Task: estimate the optB88-vdW//r²SCAN+rVV10 result for the reaction MoO2Cl2 → MoO2Cl* + Cl* at a full inhibitor layer of (dimethylamino)trimethylsilane (bound by SiMe3(NMe2) + H* → SiC3H9* + C2H7N; 2.8 per nm²) on hydroxylated w-ZnO(0001) with 5.6 bridging OH nm⁻² (cell footprint 1.44 nm²) (remark: not checked against measurements; a product has no bond to the surface, and might desorb; a surface atom is drawn up, over an unknown barrier; the polar slab has an unscreened field).
Answer: reaction energy from the separated reactants to the adsorbed products -0.64 eV

Task: estimate the rev-vdW-DF2//r²SCAN+rVV10 result for the reaction Ru(tmm)(CO)3 → Ru(tmm)(CO)2* + CO* (Ru(tmm)(CO)3 = tricarbonyl(trimethylenemethane)ruthenium) on clean (110) facet of Cu (cell footprint 1.08 nm²) (remark: not checked against measurements).
Answer: reaction energy before product desorption, relative to the separated reactants, with the surface annealed -1.41 eV

Task: estimate the optB88-vdW//r²SCAN+rVV10 result for the reaction Ge-H* + Ru(EtCp)2 → Ge-Ru(EtCp)* + EtCpH (Ru(EtCp)2 = bis(ethylcyclopentadienyl)ruthenium) on dimerized Ge(100)-(2×1) surface saturated with one H atom per dimer atom (cell footprint 1.28 nm²) (remark: not checked against measurements).
Answer: reaction energy from the separated reactants to the adsorbed products 0.32 eV, reaction energy including product desorption, relative to the separated reactants 1.55 eV and product desorption energy 1.23 eV

Q: What does ωB97M-V//r²SCAN+rVV10 give for the reaction Cl* + Hf(MeCp)2Me(OMe) → Me* + Hf(MeCp)2Cl(OMe) (Hf(MeCp)2Me(OMe) = methoxo(methyl)bis(methylcyclopentadienyl)hafnium) on (101) surface of α-cristobalite SiO$_2$ with an areal chlorine density of 4.9 nm⁻² (cell footprint 1.63 nm²) (remark: not checked against measurements)?
A: The reaction energy from the separated reactants to the adsorbed products is -1.95 eV, the reaction energy including product desorption, relative to the separated reactants is -1.27 eV and the product desorption energy is 0.67 eV.

Task: estimate the r²SCAN+rVV10 result for the reaction Ru(C5H5)* + H2 → RuH* + CpH on amorphous Ta$_2$O$_5$ with 4.7 OH per nm² after RuCp2 chemisorption by O-H* + RuCp2 → O-Ru(C$_5$H$_5$)* + CpH (cell footprint 1.27 nm²) (remark: not checked against measurements; one patch of a glass that a learned potential made; the reference surface relaxed to a lower form; the slab has a lower form).
Answer: reaction energy including product desorption, relative to the separated reactants 2.54 eV

Task: estimate the optB88-vdW//r²SCAN+rVV10 result for the reaction C12H28NSi* → CH2* + C11H26NSi* at a full inhibitor layer of (dimethylamino)dimethyl(octyl)silane (bound by SiMe2(nOct)(NMe2) → SiC12H28N* + ½ H2; 1.9 per nm²) on clean (0001) facet of Ru (cell footprint 1.57 nm²) (remark: r2SCAN+rVV10 missed its lab check on layers' densities and losses; some of the layer's molecules broke further as it was packed; the products may lie far above their lowest places; the reference surface relaxed to a lower form).
Answer: reaction energy to the adsorbed products 0.20 eV

Task: estimate the rev-vdW-DF2//r²SCAN+rVV10 result for the reaction O-H* + MoO2Cl2 → O-MoO2Cl* + HCl at a full inhibitor layer of trimethoxy(propyl)silane (bound by Si(nPr)(OMe)3 + H* → SiC5H13O2* + CH4O; 2.0 per nm²) on model native oxide of W: a-WO$_3$, 4.1 OH nm⁻² (cell footprint 1.46 nm²) (remark: not checked against measurements; a product has no bond to the surface, and might desorb; a surface atom is drawn up, over an unknown barrier; one patch of a glass that a learned potential made).
Answer: reaction energy from the separated reactants to the adsorbed products 0.31 eV

Q: What does ωB97M-V//r²SCAN+rVV10 give for the reaction O-H* + Hf(MeCp)2Me(OMe) → O-Hf(MeCp)2(OMe)* + CH4 (Hf(MeCp)2Me(OMe) = methoxo(methyl)bis(methylcyclopentadienyl)hafnium) on Si(100)-(2×1), with one OH and one H on each dimer, and every OH on the same side of the row (1.18 nm² cell) (remark: not checked against measurements)?
A: The reaction energy from the separated reactants to the adsorbed products is -2.87 eV, the reaction energy including product desorption, relative to the separated reactants is -2.68 eV and the product desorption energy is 0.19 eV.